{"formula": "bixbyite In2O3", "sg": "Ia-3", "case": "Se substitutional on O, net spin moment: 1 μB for charge +3, 0 μB for charge +2, metastable defect configuration for charge +3", "xc": "DD-r2SCAN", "remark": "it has rearranged away from the named sites; one charge is never the lowest (negative U)", "mass-weighted displacement ΔQ between the charge states (+3/+2) [amu^½ Å]": 2.87, "largest displacement of an atom between the charge states (+3/+2) [Å]": 0.21}
{"formula": "cubic CaF2", "case": "Y substitutional on Ca, total magnetic moment 0 μB for q = +1 and 1 μB for q = 0", "xc": "HISS", "remark": "one charge is never the lowest (negative U)", "mass-weighted displacement ΔQ between the charge states (+1/0) [amu^½ Å]": 2.63, "largest displacement of an atom between the charge states (+1/0) [Å]": 0.18}
{"formula": "α-Al2O3", "sg": "R-3c", "case": "Cu substitutional on Al, total magnetic moment 2 μB for q = 0 and 1 μB for q = -1", "xc": "r2SCAN meta-GGA", "mass-weighted displacement ΔQ between the charge states (0/-1) [amu^½ Å]": 1.37, "largest displacement of an atom between the charge states (0/-1) [Å]": 0.10}
{"formula": "zinc-blende GaAs", "sg": "F-43m", "case": "Ga on As's site, net spin 1 μB at charge -1 and 0 μB at charge -2", "xc": "r2SCAN meta-GGA", "mass-weighted displacement ΔQ between the charge states (-1/-2) [amu^½ Å]": 2.19, "largest displacement of an atom between the charge states (-1/-2) [Å]": 0.09}
{"formula": "ZnGaInO4", "sg": "P2/m", "case": "Zn on the Ga site complexed with Ga on the Zn site, no cation disorder, net spin moment 1 μB in charge state +1 and 0 μB in charge state 0, charge state 0 being a metastable configuration", "xc": "r2SCAN meta-GGA", "remark": "one charge would lose its carrier to a band", "mass-weighted displacement ΔQ between the charge states (+1/0) [amu^½ Å]": 1.01, "largest displacement of an atom between the charge states (+1/0) [Å]": 0.07}
{"formula": "3C-SiC", "sg": "F-43m", "case": "vacancy of C, net spin 0 μB at charge +2 and 1 μB at charge +1", "xc": "DD-r2SCAN", "mass-weighted displacement ΔQ between the charge states (+2/+1) [amu^½ Å]": 1.62, "largest displacement of an atom between the charge states (+2/+1) [Å]": 0.13}
{"formula": "monoclinic HfO2", "case": "interstitial Li atom complexed with a Ti substitutional on Hf, total magnetic moment 1 μB for q = 0 and 2 μB for q = -1", "xc": "r2SCAN meta-GGA", "mass-weighted displacement ΔQ between the charge states (0/-1) [amu^½ Å]": 1.49, "largest displacement of an atom between the charge states (0/-1) [Å]": 0.17}
{"formula": "rhombohedral AlLaO3", "sg": "R-3c", "case": "Mn substitutional on Al, total magnetic moment 3 μB for q = +1 and 4 μB for q = 0", "xc": "r2SCAN meta-GGA", "mass-weighted displacement ΔQ between the charge states (+1/0) [amu^½ Å]": 2.45, "largest displacement of an atom between the charge states (+1/0) [Å]": 0.18}
{"formula": "oxygen interstitial close to the amorphous Al2O3/amorphous InGa3Zn2O8 interface", "case": "0.2 Å from interface 1 inside amorphous Al2O3, coordinated by 1 Ga + 1 O in the +1 charge state and by 2 Ga + 1 Zn in the -2 state", "xc": "HSE06 hybrid DFT", "remark": "one site in one model; its depth differs with its charge; this method missed its lab check; includes rebonding", "mass-weighted displacement ΔQ between the charge states (0/-2) [amu^½ Å]": 19.9}
{"formula": "β-Ga2O3", "sg": "C2/m", "case": "Li on Ga's site next to a vacancy of O, on the O site with 3 Ga neighbours at a mean 1.91 Å and the Ga site with 6 O neighbours at a mean 2.00 Å, net spin 1 μB at charge -1 and 0 μB at charge -2, in a metastable form at charge -2", "xc": "r2SCAN meta-GGA", "remark": "one charge is never the lowest (negative U)", "mass-weighted displacement ΔQ between the charge states (-1/-2) [amu^½ Å]": 5.54, "largest displacement of an atom between the charge states (-1/-2) [Å]": 0.56}
{"formula": "diamond cubic Si", "sg": "Fd-3m", "case": "Au on Si's site next to interstitial O, net spin 1 μB at charge 0 and 0 μB at charge -1", "xc": "HSE06 hybrid DFT", "mass-weighted displacement ΔQ between the charge states (0/-1) [amu^½ Å]": 1.81, "largest displacement of an atom between the charge states (0/-1) [Å]": 0.10}
{"formula": "ZrHfO4", "sg": "Pc", "case": "Zr-site vacancy complexed with an O-site vacancy, O site, 1 Hf + 2 Zr neighbours at a mean 2.11 Å, net moment 1 μB at charge +1 and 0 μB at charge 0, metastable form at charge +1", "xc": "DD-r2SCAN", "mass-weighted displacement ΔQ between the charge states (+1/0) [amu^½ Å]": 3.19, "largest displacement of an atom between the charge states (+1/0) [Å]": 0.17}
{"formula": "substitutional C on the Si site near the SiO2/4H-SiC(11-20) interface", "case": "distance to interface 2 = 2.0 Å, in a-SiO2, nearest neighbors 1 × C, 3 × O", "xc": "HSE06 hybrid DFT", "remark": "one site in one model; one charge is only metastable; not converged with the cell's size; this method missed its lab check; includes rebonding", "mass-weighted displacement ΔQ between the charge states (0/-2) [amu^½ Å]": 10.2}
{"formula": "GaP", "case": "Ni substitutional on Ga, total magnetic moment 3 μB for q = 0 and 2 μB for q = -1", "xc": "DD-r2SCAN", "mass-weighted displacement ΔQ between the charge states (0/-1) [amu^½ Å]": 1.80, "largest displacement of an atom between the charge states (0/-1) [Å]": 0.14}
{"formula": "monoclinic ZrO2", "sg": "P21/c", "case": "As substitutional on O, O site, CN = 3 (Zr), d_avg = 2.09 Å, M = 0 μB (q = +1), 1 μB (q = 0), metastable at q = +1", "xc": "r2SCAN meta-GGA", "remark": "it has rearranged away from the named sites; one charge is never the lowest (negative U)", "mass-weighted displacement ΔQ between the charge states (+1/0) [amu^½ Å]": 4.95, "largest displacement of an atom between the charge states (+1/0) [Å]": 0.49}
{"formula": "rutile SnO2", "case": "S substitutional on O, total magnetic moment 1 μB for q = +5 and 0 μB for q = +4", "xc": "HISS", "remark": "one charge is never the lowest (negative U); the same atoms are lower as another defect; it has rearranged away from the named sites; an unsure charge correction", "mass-weighted displacement ΔQ between the charge states (+5/+4) [amu^½ Å]": 7.54, "largest displacement of an atom between the charge states (+5/+4) [Å]": 0.58}